LuCu5 (I-4m2), neutral Cu vacancy (16-fold site), under -2% of biaxial strain in the (001) plane, 24-atom cell, Cu-rich
functional: BLYP
remark: doubtful: it includes the strain energy of another functional's geometry
formation energy: 0.99 eV

MoSSe (P3̄m1, No. 164), neutral molybdenum self-interstitial (Moᵢ), 24-atom cell, from the pure elements
functional: SCAN
remark: doubtful: it includes the strain energy of another functional's geometry
formation energy: 2.06 eV

Sn4GeS3Te2 (Cm), neutral Sn vacancy (site 3 of 4), 30-atom cell, from the pure elements
functional: PBEsol
formation energy: 0.67 eV

fluorite-type CoSi₂ (Fm3̄m, No. 225), neutral vacant silicon site (VSi), 24-atom cell, Co-rich
functional: PBEsol
formation energy: 1.96 eV

CuZrSiP (P4/nmm, No. 129), neutral vacant silicon site (VSi), 32-atom cell, from the pure elements
functional: PBE
remark: doubtful: it includes the strain energy of another functional's geometry
formation energy: 1.81 eV

CrMo₃N₄ (P3̄m1, No. 164), neutral vacant molybdenum site (VMo) (site 1 of 2), 32-atom cell, from the pure elements
functional: r²SCAN+rVV10
remark: doubtful: it includes the strain energy of another functional's geometry
formation energy: 0.86 eV

Zr4GeSb7 (Pm), neutral Sb interstitial, 24-atom cell, from the pure elements
functional: LDA
remark: doubtful: it includes the strain energy of another functional's geometry
formation energy: 4.38 eV

Ni₆Pt₂GeSi₃ (Pm, No. 6), neutral vacant platinum site (VPt) (next to 7 Ni, 1 Pt and 5 Si), 24-atom cell, from the pure elements
functional: LDA
remark: doubtful: it includes the strain energy of another functional's geometry
formation energy: 1.55 eV

AlGa₂NAs₂ (Pm, No. 6), neutral vacant aluminum site (VAl) (next to 4 As), 24-atom cell, from the pure elements
functional: PBE
formation energy: 2.30 eV

Ge₅Si (R3, No. 146), neutral vacant silicon site (VSi) (site 2 of 2), 24-atom cell, Si-rich
functional: PBE
remark: doubtful
formation energy: 2.04 eV

Al₂ScN₃ (P3m1, No. 156), neutral vacant scandium site (VSc), 24-atom cell, from the pure elements
functional: PET-OMat-S (machine-learned potential)
formation energy: 8.95 eV

SnFeCu₂Se₄ (I4̄2m, No. 121), neutral vacant tin site (VSn), 32-atom cell, from the pure elements
functional: r2SCAN
formation energy: 2.12 eV

BiTeI (P3m1), neutral Bi vacancy, 27-atom cell, from the pure elements
functional: r²SCAN+D3(BJ)
formation energy: 3.44 eV

Si₂GeSn (P3m1, No. 156), neutral antisite silicon on the tin sublattice (SiSn), 36-atom cell, from the pure elements
functional: MS2
remark: doubtful: it includes the strain energy of another functional's geometry
formation energy: -0.42 eV

NaK₂Cl₃ (P3̄m1, No. 164), neutral vacant potassium site (VK), 24-atom cell, from the pure elements
functional: PET-OMat-S (machine-learned potential)
formation energy: 4.43 eV

InGaAlP3 (Cm), neutral P vacancy (next to 1 Al, 2 Ga and 1 In), under +1.6% of biaxial strain in the (100) plane (on the ordered crystal's own axes), 36-atom cell, from the pure elements
functional: PBEsol
formation energy: 3.23 eV

MoWSSe₃ (P3m1, No. 156), neutral antisite sulfur on the molybdenum sublattice (SMo), 24-atom cell, from the pure elements
functional: PBE+D3(BJ)
formation energy: 5.60 eV

Zn₃HgSe₂Te₂ (Pmm2, No. 25), neutral vacant zinc site (VZn) (site 3 of 3), 32-atom cell, from the pure elements
functional: MACE-MPA-0+D3(BJ) (machine-learned potential)
formation energy: 1.61 eV

Nb₅CN₄ (I4/m, No. 87), neutral vacant niobium site (VNb) (next to 2 C and 4 N), 30-atom cell, from the pure elements
functional: PBE
formation energy: 0.67 eV

Ba3ZrRu2O9 (P63/mmc), neutral Ru vacancy, 30-atom cell, from the pure elements
functional: PBEsol
formation energy: 4.44 eV

rock-salt SnAs (Fm-3m), neutral Sn-on-As antisite, 32-atom cell, As-rich
functional: PBE+D3(BJ)
formation energy: 0.66 eV

Ga₂IrLi (I4/mmm, No. 139), neutral vacant lithium site (VLi), under +1.5% of biaxial strain in the (001) plane, 32-atom cell, from the pure elements
functional: PET-OMAD-S (machine-learned potential)
formation energy: 0.81 eV

CsBC₇ (Amm2, No. 38), neutral vacant boron site (VB), 36-atom cell, from the pure elements
functional: PBEsol
remark: doubtful
formation energy: 6.81 eV

wurtzite AlP, neutral vacant aluminum site (VAl), 48-atom cell, P-rich
functional: r²SCAN+D3(BJ)-ATM
formation energy: 4.05 eV

Si6C5Ge (P31m), neutral C vacancy (site 2 of 2), 36-atom cell, from the pure elements
functional: r2SCAN
remark: doubtful
formation energy: 3.62 eV

TiN (I4/mmm), neutral N interstitial, under -4.5% of biaxial strain in the (001) plane, 32-atom cell, N-rich
functional: PBE
remark: doubtful: it includes the strain energy of another functional's geometry
formation energy: 6.45 eV

In3AsSb2 (P-3m1), neutral H interstitial, 24-atom cell, from the pure elements
functional: PBEsol
formation energy: 0.48 eV

SiC (P6₃/mmc, No. 194), neutral vacant carbon site (VC), 48-atom cell, Si-rich
functional: PBE
formation energy: 1.59 eV

Sn₂TiSe₆ (P3̄m1, No. 164), neutral vacant titanium site (VTi), 36-atom cell, from the pure elements
functional: PET-MAD-S 1.6+D3(BJ) (machine-learned potential)
formation energy: 5.75 eV

SnCdPbTe₃ (P3m1, No. 156), neutral lead self-interstitial (Pbᵢ), 24-atom cell, from the pure elements
functional: LDA
remark: doubtful
formation energy: 1.47 eV

Al₂GaInP₄ (P3m1, No. 156), neutral vacant gallium site (VGa), 32-atom cell, from the pure elements
functional: PBEsol
formation energy: 4.17 eV

MoWS₂Te₂ (P6̄m2, No. 187), neutral vacant tungsten site (VW), under -1.6% of biaxial strain in the (0001) plane (on the ordered crystal's own axes), 24-atom cell, from the pure elements
functional: PBE
remark: doubtful: it includes the strain energy of another functional's geometry
formation energy: 1.92 eV